First-principles data

Q: What does GGA-PBEsol give for the band of the rock of CH3 bonded to N (the 2nd highest in wavenumber of 3 such; 3 modes per cell) at the reacting site after the step S-H* + Hf(NMe2)4 → S-Hf(NMe2)3* + HNMe2 on Ge(100)-(2×1) with coadsorbed SH and H (one pair per dimer, all SH along one edge of the dimer row) (computational cell 1.3 nm² in area) (remark: not checked against measurements; the product may have lower forms; rough, from few k-points)?
A: The IR band intensity per simulation cell (sum over both field directions parallel to the surface) is 5.9 km/mol.

Task: estimate the r²SCAN result for Al replacing Zn neighboring Li replacing Zn in wurtzite zinc oxide (charge 0, Cs symmetry, local vibrational mode: the 8th highest of 10, in a phonon gap).
Answer: mode kinetic energy fraction on O at 1.76 Å from the defect's Al 0.33, mode kinetic energy fraction on O at 1.94 Å from the defect's Li 0.13, fractional contribution to the mode's kinetic energy from the larger contributor of 2 oxygen atoms 1.80 Å from the defect's aluminum 0.07, mode kinetic energy fraction on the defect Li 0.07, mode kinetic energy fraction on O at 1.79 Å from the defect's Al 0.05 and mode kinetic energy fraction on the defect Al 0.04

Task: estimate the r²SCAN result for cleavage on the (100) plane of BN (space group F-43m) (cut between atomic planes 0.90 Å apart, with B outermost on one side and N on the other).
Answer: maximum local magnetic moment at a rigid opening of 0.8 Å 0.22 Bohr magnetons, maximum local magnetic moment at a rigid opening of 1.05 Å 0.33 Bohr magnetons, maximum local magnetic moment at a rigid opening of 1.4 Å 0.25 Bohr magnetons, maximum local magnetic moment at a rigid opening of 1.9 Å 0.33 Bohr magnetons, maximum local magnetic moment at a rigid opening of 2.6 Å 0.25 Bohr magnetons and maximum local magnetic moment at a rigid opening of 3.6 Å 0.24 Bohr magnetons

Q: What does DFT-LDA give for antipolar orthorhombic (Pbca) ZrO2 co-doped with 6.25 cat.% Mg and 6.25 cat.% Mo (zero stress, one Zr28Mg2Mo2O64 special quasirandom structure (SQS)) (remark: not checked against measurements)?
A: The energy relative to the polar orthorhombic Pca2_1 phase is -6.7 meV per formula unit.

Task: estimate the HISS result for Mo replacing In neighboring an In vacancy in c-indium oxide (first In site 6-coordinate by O, mean 2.18 Å, second In site 6-coordinate by O, mean 2.19 Å, spin-only moments 1 μB (charge +1) and 0 μB (charge 0)) (remark: one charge is never the lowest (negative U); such values missed their lab check).
Answer: E_rel (q = +1, from the q = 0 geometry) 1.25 eV, HR factor, q = +1, starting at the q = 0 geometry 39, effective phonon frequency ħΩ for charge state +1 in the +1/0 configuration coordinate diagram 29 meV, E_rel (q = 0, from the q = +1 geometry) 1.33 eV, HR factor, q = 0, starting at the q = +1 geometry 37 and effective phonon frequency ħΩ for charge state 0 in the +1/0 configuration coordinate diagram 33 meV

Q: What does r²SCAN give for an O atom (bonded to 2 Ga and 1 Zn; 3.69 Å from the defect) at interstitial H (charge -1; as a hydroxyl; nearest metals Ga at 2.3 Å, Ga at 2.5 Å, Ga at 2.6 Å, Zn at 2.7 Å and Ga at 2.9 Å) in a-GaZnO (Ga:Zn = 5:1) (remark: not checked against measurements; a learned potential made the glass; metals trap two of the electrons; without the cell's charged background, about 0.2 eV higher per unit of positive charge; with the core hole its sign may differ)?
A: The O 1s BE shift (initial state only) vs. mean O BE of the defect-free film is -0.50 eV and the initial-state O 1s core-level binding energy shift relative to the same atom in the defect-free structure is -0.58 eV.

Task: estimate the r²SCAN result for Si replacing Hf neighboring Ta replacing Hf in o-hafnium oxide (space group Pca21) (charge +1, C1 symmetry, local vibrational mode: the highest of 3) (remark: its lab check passed, but had no case like this; the structure may be metastable in r2SCAN).
Answer: isotopic shift Δν in the harmonic approximation (³⁰Si relative to ²⁸Si at the Si atom of the defect) -9.4 1/cm and ¹⁶O → ¹⁸O isotope shift of the harmonic frequency for an O atom 1.67 Å from the defect Si atom -30.0 1/cm

Q: What does HSE give for Ta replacing Ga in zinc-blende gallium arsenide (minimum-energy configuration at every charge state)?
A: The relaxation volume for q = +1, EF at the VBM is 8.9 Å³, the relaxation volume (charge state +1, electron reservoir at the CBM) is 27.7 Å³, the biaxial strain coefficient of the defect formation energy ((001) plane, tensile positive), lowest value over all orientations, charge state +1, Fermi energy at the valence-band edge is -57 meV/%, the biaxial strain coefficient of the defect formation energy ((001) plane, tensile positive), highest value over all orientations, charge state +1, Fermi energy at the valence-band edge is -25 meV/%, the rate of change of the formation energy with uniaxial-stress tensile strain along [110], q = +1, Fermi energy at the valence band edge, lowest value over orientations is -28 meV/% and the max. dE_f/dε over orientations (uniaxial stress ∥ [110], tensile ε > 0, q = +1, EF = E_VBM) is -12 meV/%.

Task: estimate the ωB97X-D3(BJ) result for gaseous Fe(CO)3(py) (name: tricarbonyl(pyridine)iron).
Answer: energy of zero-point vibrations 3.139 eV

Task: estimate the harmonic transition-state theory on optB88-vdW//rev-vdW-DF2 result for the reaction Zr(CH3)2Cp2* → Zr(cyclo[CCHCHCHCH])(CH3)2(Cp)* + H* on Al-terminated D023-ZrAl3(110) (remark: the same calculation in rev-vdW-DF2 missed its lab check on barriers).
Answer: decadic logarithm of the forward rate coefficient in s⁻¹ at 200 °C 5.7, decadic logarithm of the forward rate coefficient in s⁻¹ at 300 °C 6.9, decadic logarithm of the forward rate coefficient in s⁻¹ at 400 °C 7.7, log10(k_rev/s⁻¹) at 300 °C, per site at unit coverages 1.5 and log10 of the reactive sticking coefficient at 300 °C -4.6

Q: What does ωB97M-V//r²SCAN+rVV10 give for the reaction Hf* + 4 F* + 4 H2O(g) → Hf vacancy + Hf(OH)4(g) + 4 HF(g) at a top Hf atom (originally bonded to 6 F) on (100) HfF4 surface (periodic surface cell, 1.52 nm² in area) (remark: r2SCAN+rVV10 missed its lab check on which materials etch)?
A: The ΔE_rxn per atom removed (overall reaction) is 5.80 eV.

Task: estimate the r²SCAN result for Ho:HfO2 in the antipolar Pbca phase, 12.5 cation% Ho, with compensating V_O on 3.12% of O sites (zero stress, one Hf28Ho4O62 special quasirandom structure (SQS)) (remark: not checked against measurements).
Answer: shortest cell edge in the pseudocubic setting 5.055 Å, intermediate axis length of the pseudocubic unit cell 5.123 Å and length of the longest pseudocubic cell edge 5.255 Å